Simulation summary

Ni2Si2Zr(112) slab (No. 139), treated as non-magnetic by DFT (r2SCAN) → work function 4.65 eV
Ag2CaGe2(110) slab (No. 139) by DFT-PBEsol → work function 4.10 eV
BGeTa4(101) slab (No. 124) by DFT (r2SCAN) → work function 3.73 eV
Sc5Tc(101) slab (No. 12) by DFT (r2SCAN) → work function 3.38 eV
AsGeMo(20-3) slab (No. 12) by DFT (r2SCAN) → work function 4.78 eV
Fe4Al (I4/m), (100) surface by DFT (r2SCAN) → work function 4.15 eV
ZrTi2N (Cmmm), (100) surface by DFT (r2SCAN) → work function 4.17 eV
A15 AuZr3(321) slab (No. 223) by DFT (r2SCAN) → work function 3.46 eV